Compound, Space group, System, Theory, Remark, E_vac − EF [eV]
Heusler Co2MnGa, Fm-3m, "(110) surface, 8.0 Å film", vdW-DF-cx, -, 4.60
IrRhZn₄Si₂, #187, "(11-20) face, 6.0 Å film", DFT-LDA, doubtful: the cell's symmetry or starting geometry may have kept it from a lower structure, 4.76
TaMo₃, #225, "(110) face, 13.4 Å film", r²SCAN, -, 4.52
BaMnFeP2, -, "(100) film, about 8 Å thick, with V for the outermost Mn", HSE, doubtful, 3.52
SrYAu₂Zn₂, #164, "(11-20) face, 9.1 Å film", r2SCAN+SOC, -, 3.40
Pd₈In, -, "slab model of the (110) surface, about 12 Å thick ({100} on the underlying cubic axes), with Pt for the outermost Pd", HSE, -, 5.71
LaIrIn4, Pmma, "(001) surface, 22.3 Å film", GGA-PBEsol, -, 3.39
Ti₄Ga₅Sn, #83, "(110) face, 13.4 Å film", HSEsol, -, 3.63
ScNiSn, F-43m, "(110) surface, 8.6 Å film", vdW-DF-cx, -, 3.83
Mg₂YNi, #63, "(001) face, 12.3 Å film", r²SCAN, -, 3.25
Zr₃TaTe₈, #166, "two-dimensional crystal, 2 layers", rVV10, -, 4.81
Ag₈Sn₃, #12, "(100) face, 9.1 Å film", HISS, -, 4.24
ScInAl, P-6m2, "(11-20) surface, 9.3 Å film", r²SCAN, -, 4.14
HfPd₄Zn₅, #123, "(110) face, 8.7 Å film", HSE, -, 4.45
Zr₂TaSnSe₈, -, "neutral Ta-on-Zr antisite (TaZr) (site 1 of 2) in a sheet, 36-atom cell", r2SCAN+SOC, -, 5.44
RbCo3O6, -, "(010) film, about 13 Å thick (on the ordered crystal's own axes)", DFT-LDA, -, 5.69
MgSc₂B₆, -, "slab model of the (10-10) surface, about 14 Å thick ({11-20} on the underlying hexagonal axes), with Y for the outermost Sc", vdW-DF2, -, 3.16
MgCuP, #186, "(10-10) face, 10.2 Å film", r²SCAN, -, 4.23
Pb2CdS3, Imm2, "(100) surface, 6.3 Å film", rev-vdW-DF2, -, 4.61
Mg₅LaAg₄, #123, "(101) face, 9.7 Å film", DFT-LDA, -, 3.81
Sr₃InAlSi₂, #44, "(100) face, 8.5 Å film", r²SCAN, -, 3.23
YbAuIn2, Cmcm, "(001) surface, 11.3 Å film", GGA-PBEsol, -, 4.06
Ag₈In₂Sn, #12, "(001) face, 12.7 Å film", GGA-PBEsol, -, 4.31
Zr2Co2Sn, P4/mbm, "(100) surface, 3.5 Å film", DFT-LDA, -, 3.68